gaseous AlMe(OH)2⁻, doublet, anion of: dihydroxo(methyl)aluminium by ωB97X-D3(BJ) (remark: the ion is at best metastable) -> zero-point energy 1.671 eV
clean (-111) face of ZrO2 in the monoclinic phase, surface Zr atom (bonded to 6 O, and to O of the adsorbate; 1.4 Å below the adsorbate-free surface's top heavy atom; one of 2 alike) beside reacted hexafluoroacetylacetone (enol) (split into C5HF6O2 (on Zr) and H (on O)), surface coverage 0.75 nm⁻² by PBEsol ΔSCF on r²SCAN+rVV10 geometries (remark: its lab check passed, but had no case like this; its calibration, in a metal, may not carry over; other products may be lower; less sure for a transition metal in a compound) -> core-level Zr 3d5/2 binding energy (from the vacuum level of the adsorbate-free surface, calibrated to one measured line) 186.52 eV